First-principles data

compound & symmetry & functional & result \\
\hline
PaNI & No. 166 & r²SCAN+rVV10 & energy above hull 0.0 meV/atom; cohesive energy 6.13 eV/atom; density 8.46 g/cm³; formation energy with spin-orbit coupling -1.771 eV/atom \\
Rb$_{2}$ScNpSe$_{4}$ & No. 10 & HSE06 & calculated band gap 1.5 eV \\